Compound & Symmetry & System & Functional & Remark & Result & lab value \\
\hline
TaHfYB$_{6}$(0001) slab & P6mm & - & r²SCAN & - & surface energy 2.74 J/m2 & - \\
WNb$_{2}$Te$_{3}$S$_{6}$ & Pmc2$_{1}$ & - & r2SCAN, for the best-conducting or the mean polarisation & above a zero of ε1 at 0.71 eV that is too damped to count & energy ħω_pl of the lowest plasma resonance (highest-conductivity or mean polarisation) 20.44 eV & - \\
Sn4SbTe7 & P-3m1 & - & r2SCAN+rVV10 & - & heat of formation -0.22 eV/atom & - \\
La2GaN3 & C2/c & - & r²SCAN & - & heat of formation -1.26 eV/atom & - \\
Li5SnGe & R3m & - & PBEsol & - & calculated bandgap 0.00 eV & - \\
ordered Ga$_{0.5}$Al$_{0.5}$N & P3m1 & temperature: 300 & r²SCAN & - & lattice thermal conductivity along [001] at 300 K obtained by solving the BTE with r2SCAN force constants 132.79 W m-1 K-1 & - \\
Pd3Ag2Zn & P4/mmm & spin-orbit: if heavy & phonons alone in r2SCAN, at 300 K & - & resistivity due to phonon scattering at 300 K, calculated with the r2SCAN functional and any correction for spin-orbit interaction 2.66 μΩ·cm; electron mean free path λ at 300 K (r2SCAN, with any SOC correction) 47.2 nm & - \\
Hf3Zr4GeO16 & P-42m & - & HSE06 & - & density 7.77 g/cm3; ΔE vs. competing phases 25 meV per atom & - \\
BiPbSbTe & R3m & temperature: 300, bands: hse06, doping: 19 & Boltzmann transport at a constant relaxation time (r2SCAN's bands fitted to HSE06's, with spin-orbit coupling) & - & Seebeck coefficient at 300 K and an electron concentration of 10¹⁹ cm⁻³ in the constant relaxation time approximation -79 uV/K; conductivity effective mass m*$_{c}$ for 10¹⁹ cm⁻³ n-type doping at 300 K 0.11 m₀; complexity factor at 300 K under 10¹⁹ cm⁻³ electron doping 10.9; doping-optimized n-type power factor at 300 K for a 10 fs scattering time 13.1 μW/(cm K²); best-axis power factor S²σ at optimal electron doping at 300 K for a relaxation time of 10 fs 15.6 μW/(cm K²); n-type power factor anisotropy at 300 K (best-axis peak over worst-axis value at the same doping) 2.0 & - \\
Na3Bi & Fm-3m & - & r2SCAN+rVV10 & - & r2SCAN full-QHA average linear CTE at 300 K 66.2 ppm/K; fraction of the positive contribution to thermal expansion canceled by modes with negative Grüneisen parameters at 300 K (r2SCAN) 0.00 %; adiabatic temperature change with pressure dT_ad/dP (300 K, r2SCAN with dispersion) 25.7 K/GPa & - \\
Al$_{2}$TlAs$_{3}$ & Cc & - & r2SCAN+rVV10 & - & density 5.39 g/cm3; ΔE vs. competing phases 47 meV per atom; atomization energy per atom 3.54 eV/atom & - \\
GeSeS & I2$_{1}$2$_{1}$2$_{1}$ & - & HSE06 & - & calculated direct band gap 2.91 eV & - \\
hafnium oxide & Pbcn & temperature: 300, grain: 20 & HSE06 & - & largest eigenvalue of the κ$_{l}$ tensor at 300 K (HSE06 + BTE) 16.30 W m-1 K-1; average isotopically pure lattice thermal conductivity at 300 K (BTE, HSE06) 14.45 W m-1 K-1; HSE06-BTE ratio of four-phonon to total scattering for heat-conducting modes at T = 300 K 3.0 %; MFP below which phonons contribute 50% of κ$_{lat}$ at 300 K (HSE06, BTE) 48.0 nm; BTE-calculated a-axis lattice thermal conductivity κ$_{L}$ at T = 300 K at the HSE06 level 16.03 W m-1 K-1; HSE06-BTE κ$_{l}$ ∥ b at 300 K 10.75 W m-1 K-1 & HfO2 (phase not stated): thermal conductivity = 1.14 W/(m K) (298 to 698 K) \\
Al$_{3}$Cu$_{2}$La & P6/mmm & - & r²SCAN & - & electron-phonon resistivity at 300 K 16.3 μΩ·cm & - \\
HgAs$_{2}$ & Pna2$_{1}$ & temperature: 900, bands: hse06, carriers: electrons, doping: 19 & strained cells' stresses (r2SCAN) & - & P-wave modulus (AMSET input) 73 GPa & - \\
VTi$_{2}$CrO$_{5}$N & P1 & - & r²SCAN & - & highest magnetic moment on any atom 2.29 μB; saturation magnetic polarisation J$_{s}$ 0.00 T; energetic preference for ferromagnetism over the lowest-lying alternative ordering -181 meV per magnetic atom & - \\